Computed values

Compound & Symmetry & System & experimental value & Method & WF [eV] \\
\hline
BiSbTe3 & - & neutral Sb-on-Te antisite (next to 3 Bi and 3 Sb) in a sheet, 20-atom cell & - & PBEsol & 4.98 \\
MoAl$_{5}$ & No. 182 & (10$\bar{1}$0) face, 4.2 Å thick layer & - & PBEsol & 4.46 \\
Ta2NbGe3Si3 & C2 & (001) surface, 13.3 Å film & - & PBE & 4.28 \\
FeSi-type RuSi & P213 & (001) surface, 21.3 Å film & - & PBE & 4.66 \\
ordered W$_{0.5}$Mo$_{0.5}$Si$_{2}$ & No. 65 & (010) face, 15.6 Å thick layer & - & PBEsol & 4.49 \\
Au & - & (110) film, about 13 Å thick & - & PBEsol & 5.11 \\
Mo2Co2Ni & I4/mmm & (110) surface, 7.4 Å film & - & PBEsol & 4.50 \\
NbMo & No. 65 & (010) face, 18.4 Å thick layer & - & PBE & 4.48 \\
SiC & Cm & (010) surface, 4.2 Å film & SiC (phase not stated): work function = 3.5 eV (thermionic emission) & PBE & 4.35 \\
NbP (niobium phosphide) & No. 109 & (110) face, 3.5 Å thick layer & - & PBEsol & 4.35 \\
MoReSe$_{4}$ & No. 8 & atomically thin sheet, 2L & - & rev-vdW-DF2 & 4.42 \\
ordered NiGe$_{0.5}$Si$_{0.5}$ & No. 31 & (100) face, 10.2 Å thick layer & - & vdW-DF-cx & 4.83 \\